Calculated properties

| Formula | Symmetry | Method | Result |
|---|---|---|---|
| trigonal LaThC | P-3m1, trigonal | r²SCAN+rVV10 | vacuum potential step across an isolated monolayer 0.00 eV; calculated bulk-to-monolayer band-gap widening 0.00 eV; net magnetic moment per unit area of a freestanding monolayer 0 μB per nm²; area-normalized exfoliation energy 79.9 meV/Å^2 |
| SnS2 | P63/mmc | r²SCAN+rVV10 | vacuum potential step across an isolated monolayer 0.00 eV |
| monoclinic SbAsS3 | P2_1/c, monoclinic | r²SCAN+rVV10 | vacuum potential step across an isolated monolayer 0.00 eV |
| alpha-tin monosulfide | Pnma, orthorhombic | r²SCAN+rVV10 | vacuum potential step across an isolated monolayer 0.00 eV |